DFT results

PBEsol gives orthorhombic HfZr2SnO8 (hafnium zirconium tin oxide) (space group Amm2) a ΔHf of -3.04 eV atom⁻¹.
PBEsol predicts that rhombohedral Ga5P2As3 (space group R3m) has a ΔHf of -0.34 eV atom⁻¹.